Simulation summary

Compound & Symmetry & System & Functional & Remark & Ionization energy [eV] \\
\hline
Cd2ZnSeTe2 & I-4m2 & (100) surface, 11.0 Å film & PBEsol & - & 5.23 \\
rhombohedral Pb4SnSeTe4(11-20) surface & R-3m & 9.0 Å thick film & r²SCAN+rVV10 & - & 4.76 \\
BeCdSe2 & Pmc21 & (010) surface, 20.9 Å film & r2SCAN & - & 5.69 \\
orthorhombic ordered K0.6Na0.4I(010) surface & Immm & 10.3 Å thick film & LDA & - & 5.92 \\
monoclinic ZrS2I2 & C2/m & 2D sheet, 4-layer slab & HISS+SOC & - & 6.80 \\
tetragonal CdSn4Se5(100) surface & I4/mmm & 8.4 Å thick film & PBEsol & - & 4.76 \\
monoclinic Hf3S3Se2Te & Cm & 2D sheet, thickness 1 layer & rev-vdW-DF2 & doubtful & 5.15 \\
monoclinic LaSeO3F(001) surface & P21/m & 20.1 Å thick film & TASK & - & 5.29 \\